Calculated properties

[HSE06+D3(BJ)] WReS2Te2 (Cm): formation energy from the elements = -0.4 eV per atom
[optB88-vdW] MgYRh (P-62m) (remark: doubtful: it includes the strain energy of another functional's geometry): formation energy from the elements = -0.6 eV per atom
[DFT (PBEsol)] ordered Cs0.5Rb1.5CdSn (Pm): formation energy from the elements = -0.2 eV per atom
[hybrid DFT (HSE06)] Hg4BiS2Cl5 (P21) (remark: doubtful: it includes the strain energy of another functional's geometry): formation energy from the elements = -0.7 eV per atom